Calculations on TaVGe in P4/nmm with DFT (r2SCAN) yield a lattice constant a of 3.589 Å, a lattice constant c of 7.071 Å, a density of 11.10 g/cm³, a mean distance to the nearest neighbour of 2.580 Å and a shortest distance between two atoms of 2.538 Å.